orthorhombic SiS2 [Ibam], +2.4% biaxial strain in the (001) plane by r2SCAN+D4 → effective mass of electrons 0.88 m_0
CsPt2Se3 [R-3m], +0.5% biaxial strain in the (0001) plane by PET-OMAD-S+D3(BJ) (machine-learned potential) → E(ε) − E(0) 0.319 meV atom⁻¹, mean in-plane stress σ$_∥$ (positive = tensile) 0.386 GPa
Sn2GeSiO8 [Pm] by r2SCAN+rVV10 → m$_h$* (harmonic average over directions) 1.600 m_0
Tm5Cr21B4 [P6/mmm] by PBE → E$_{form}$ 0.10 eV atom⁻¹
Pd2GeSi [P4/mmm], at 8 GPa by PBEsol → D(E) averaged from about 0.2 eV below to about 0.2 eV above E$_F$ 0.417 states/eV per atom
10H-ZnS [P6$_3$mc], uniaxial [1$\bar{1}$00] strain of -2% by PBEsol → m$_h$* (harmonic average over directions) 0.398 m_0, E(ε) − E(0) 2.490 meV atom⁻¹, axial stress under uniaxial loading (tensile positive) -1.878 GPa; vs experimental value: unstrained ZnS (phase not stated): hole mass 0.58 m_e
ScAlO$_3$ (scandium aluminum oxide) [R3c], uniaxial [0001] strain of -2.4% by WC → theoretical VBM–CBM gap 4.59 eV
ordered Cd$_{0.5}$Zn$_{0.5}$O [P4/mmm] by revTPSS (remark: doubtful) → D(E) averaged from about 0.2 eV below to about 0.2 eV above E$_F$ 0.047 states/eV per atom
MoSeTe [P$\bar{6}$m2], (0001) biaxial strain, ε = -1% by LDA → atomic volume 21.1 Å3/atom
Pt-Pd compound PtPd [Imma] by r2SCAN → energy relative to the R$\bar{3}$m ordering 5.377 meV atom⁻¹
YIn$_4$N$_5$ (yttrium indium nitride) [I4/m], (001) biaxial strain, ε = -0.75% by PET-MAD-S 1.6 (machine-learned potential) → E(ε) − E(0) 1.440 meV atom⁻¹, mean in-plane stress σ$_∥$ (positive = tensile) -2.382 GPa
CaPb2V2O7 [Cmc21] by PBE+U → cell length a 21.56 Å, b-axis lattice constant 5.497 Å, length of lattice vector c 5.598 Å
Sc2TlP3 [P-6m2] by MACE-MPA-0 (machine-learned potential) (remark: without LO-TO splitting) → highest-frequency Γ mode without LO–TO splitting 297 1/cm
ordered Hf$_{0.5}$Zr$_{0.5}$O$_2$ [P$\bar{4}$m2], (001) biaxial strain, ε = +1.6% by LDA → E(ε) − E(0) 10.38 meV atom⁻¹, mean in-plane stress σ$_∥$ (positive = tensile) 9.444 GPa
PdCrO$_2$ (palladium chromium oxide) [C2/m], uniaxial [010] strain of +1.5% by PET-OMat-S (machine-learned potential) (remark: doubtful: it relaxed to a cell whose proportions differ from the given one's by over 8%) → atomic volume 12.0 Å3/atom
TaMoSe2Te2 [P3m1], +0.8% biaxial strain in the (0001) plane by rev-vdW-DF2 → atomic volume 24.0 Å3/atom
TaAl [Cmmm] by r2SCAN → atomic volume 16.6 Å3/atom
Ta2O5 [C2/m], +0.8% uniaxial strain along [010] by PBEsol → first-shell O bond distance (max.) 2.072 Å, average Poisson strain -0.845 %
ordered Hf$_{0.5}$Zr$_{0.5}$Ni$_3$ [P$\bar{6}$m2], uniaxial [11$\bar{2}$0] strain of +2% by PBE → atomic volume 13.2 Å3/atom
NbWSe$_2$S$_2$ [P3m1] by PBE+D3(BJ) → D(E) averaged from about 0.2 eV below to about 0.2 eV above E$_F$ 0.464 states/eV per atom
ScNi$_6$C$_2$Te$_2$ [Pm], (100) biaxial strain, ε = -1.2% by PBE → D(E) averaged from about 0.4 eV below to about 0.4 eV above E$_F$ 0.563 states/eV per atom
Sr$_2$CeWS$_6$ (strontium cerium tungsten sulfide) [P4/mmm] by PBEsol → atomic volume 24.4 Å3/atom
α-Ta$_2$C, (0001) biaxial strain, ε = -1% by PBEsol (remark: doubtful) → average Fermi velocity 3.976 10⁵ m/s
ZrTaTi$_2$Si$_4$ (zirconium tantalum titanium silicide) [Pmm2] by PET-MAD-S 1.6 (machine-learned potential) → atomic volume 15.9 Å3/atom